Calculations on Pb$_{2}$TeO$_{5}$ [#15] with r2SCAN yield a B/G of 2.28, a compressional wave velocity of 3.83 km/s, a S-wave velocity V$_{S}$ of 2.01 km/s, an average elastic wave velocity v$_{m}$ of 2.25 km/s, a T$_{Debye}$ of 273 K and a minimum phonon thermal conductivity of 0.72 W/m-K.

Calculations on Na2HAsO4 [P21] with r2SCAN yield a non-SOC r2SCAN band gap of 4.47 eV.

Calculations on RhPt$_{7}$ [#225] with r2SCAN yield a relative change in magnetic moment per unit volumetric strain, (dM/M)/(dV/V) of 7.68 and a hydrostatic bulk modulus of 257 GPa.

Calculations on RuBi$_{4}$I$_{2}$ [#87] with r2SCAN+rVV10 yield a hydrostatic bulk modulus of 17.4 GPa.